According to rev-vdW-DF2, an ordered monolayer of the amine C18H39N (R-NH2 → RNH2*, R = octadecyl) on bare tetragonal SrTiO3(001), TiO2-ended (3.3 molecules per nm², 1 per cell) has a tail gauche bond count of 0 per cell, an average number of bonds to the surface of 1 per molecule and a N(molecule)–Ti(surface) bond length of 2.24 Å.

According to rev-vdW-DF2, an ordered monolayer of the amine C10H6F17N (R-NH2 → RNH2*, R = 1H,1H,2H,2H-perfluorodecyl) on unmodified ZrO2(001) in the monoclinic phase (2.48 molecules per nm², 2 per cell) (remark: includes a rearrangement of the surface) has a tail gauche bond count of 0 per cell, an average number of bonds to the surface of 1 per molecule and an average length of the bonds between the molecule's nitrogen and surface zirconium of 2.40 Å.

According to rev-vdW-DF2, an ordered monolayer of the carboxylic acid C5H10O2 (R-COOH → RCOO* + H*, R = butyl, H* on a surface anion) on clean rutile GeO2(110) slab (4.2 molecules per nm², 3 per cell) (remark: sensitive to the slab's thickness; protons moved, so the layer isn't quite the equation's product) has a tail gauche bond count of 0 per cell, an average number of bonds to the surface of 1.33 per molecule and an average length of the bonds between the molecule's oxygen and surface germanium of 2.01 Å.

According to rev-vdW-DF2, an ordered monolayer of the phosphonic acid C12H24F3O3P (R-PO(OH)2 → RPO3H* + H*, R = 12,12,12-trifluorododecyl, H* on a surface anion) on clean rutile SnO2(110) slab (2.33 molecules per nm², 1 per cell) (remark: sensitive to the slab's thickness; protons moved, so the layer isn't quite the equation's product) has a tail gauche bond count of 0 per cell, an average number of bonds to the surface of 2 per molecule and an average length of the bonds between the molecule's oxygen and surface tin of 2.06 Å.